First-principles data

monoclinic N2 Ni1 Se2 (C2/m, no. 12) / r2SCAN+rVV10 / shear modulus: 13.3 GPa / Young's modulus: 33.2 GPa / Poisson ratio: 0.25 / density: 4.08 g/cm³ / hydrostatic bulk modulus: 13.0 GPa / universal anisotropy index: 10
BaIr2In3 (Cmcm) / DFT-r2SCAN / shear modulus: 21.8 GPa / Young's modulus: 60.0 GPa / Poisson ratio: 0.38 / density: 10.2 g/cm³ / hydrostatic bulk modulus: 71.7 GPa / universal anisotropy index: 14
orthorhombic Ir1 Ru5 Ti6 (Immm, no. 71) / DFT-r2SCAN / shear modulus: 120 GPa / Young's modulus: 307 GPa / Poisson ratio: 0.28 / density: 9.43 g/cm³ / hydrostatic bulk modulus: 234 GPa / universal anisotropy index: 0.28
tetragonal Hf1 Pt1 Sr1 (P4/nmm, no. 129) / DFT-r2SCAN / shear modulus: 26.1 GPa / Young's modulus: 68.4 GPa / Poisson ratio: 0.31 / density: 9.40 g/cm³ / hydrostatic bulk modulus: 56.6 GPa / universal anisotropy index: 0.56
triclinic Fe2 Mn3 O24 P6 Sb1 (P1, no. 1) / r2SCAN+U / shear modulus: 41.4 GPa / Young's modulus: 112 GPa / Poisson ratio: 0.35 / density: 3.62 g/cm³ / hydrostatic bulk modulus: 116 GPa / universal anisotropy index: 1.3
monoclinic Ag2 Ga2 Se1 Te3 (C2, no. 5) / r2SCAN+rVV10 / shear modulus: 17.1 GPa / Young's modulus: 46.2 GPa / Poisson ratio: 0.35 / density: 5.92 g/cm³ / hydrostatic bulk modulus: 51.4 GPa / universal anisotropy index: 0.82
Y2CF (P2/m) / DFT-r2SCAN / shear modulus: 55.2 GPa / Young's modulus: 139 GPa / Poisson ratio: 0.26 / density: 4.80 g/cm³ / hydrostatic bulk modulus: 95.1 GPa / universal anisotropy index: 0.26
triclinic C$_7$H$_{10}$CoN$_2$O$_{11}$ (P-1, no. 2) / r2SCAN+U+rVV10 / shear modulus: 12.0 GPa / Young's modulus: 31.2 GPa / Poisson ratio: 0.30 / density: 2.11 g/cm³ / hydrostatic bulk modulus: 23.5 GPa / universal anisotropy index: 4.1